Simulation summary

r2SCAN gives Sr3SnSeS3 (#31) a crystallographic density Dx of 4.17 g/cm³, a decomposition energy (negative if stable) of 23 meV/atom and a cohesive energy of 4.44 eV atom⁻¹.
r2SCAN+rVV10 gives KLa2Te3 (P-3m1) a magnetic moment per atom of 0.00 Bohr magnetons per atom.
r2SCAN predicts that CsLi2ScO3 (#40) has an E_form of -2.44 eV atom⁻¹.
r2SCAN+rVV10 predicts that the (10-1) surface of CsSc3S5 (C2/m) has a surface energy of 0.62 J m-2.
r2SCAN predicts that BaHg (#221) has a mean energy for a set of vacant lattice sites of 0.98 eV.
r2SCAN+U predicts that the point defect V_{O}[0] in cubic Na2WO4 (O-rich conditions) has a defect formation enthalpy ΔHf of 5.23 eV.
r2SCAN predicts that ZnHfO3 (#161) has a shear modulus of 83 GPa and an E-modulus of 217 GPa.
r2SCAN gives SrGe(1 0 1) surface (#14) a surface energy of 0.64 J m-2.